Simulation summary

| Crystal | Symmetry | System | Method | Result |
|---|---|---|---|---|
| LiBC5 | Amm2 | - | PET-MAD-S 1.6 (machine-learned potential) | bulk modulus B_0 135 GPa |
| TiIrSi2 (010) surface | Pmc2_1 | 13.9 Å film | GGA-PBEsol | density of states within about 0.2 eV of the Fermi energy 0.644 states/eV per atom |
| PbSnCl6 | C2 | - | PET-OMAD-S+D3(BJ) (machine-learned potential) | V/N 29.4 Å³/atom |
| CsI3 | Pnma | (001) surface, 15.1 Å film | GGA-PBE | ionization potential (IP) 5.96 eV |
| KScBr4 | Cmmm | (010) surface, 21.2 Å film | GGA-PBEsol | computed E_g^dir 2.259 eV |
| SbTe2I | Pmma | neutral missing Sb atom (v_Sb), 32-atom cell | vdW-DF-C09 | density of states within about 0.4 eV of the Fermi energy 0.438 states/eV per atom |
| GaAl3O6 | R3 | Hg substituting for Al (site 3 of 3), 1 in 12 | GGA-PBE | total spin moment per cell 1 μ_B; maximum local spin moment 0.171 μ_B |
| MnFePtGa (110) surface | F-43m | 6.3 Å film | MACE-MPA-0 (machine-learned potential) | surface energy 1.53 J/m2 |